DFT results

an O vacancy near the interface of Al2O3 on In-terminated InAs(001), 0.4 Å into the amorphous Al2O3 from interface 1, the upper cation-terminated (001) face of InAs against Al2O3 / r2SCAN (remark: one site in one model; shallow levels aren't counted; includes a wider rearrangement of the stack; a lower structure may be missing) / thermodynamically stable charge state for all Fermi levels in the InAs gap: 2 e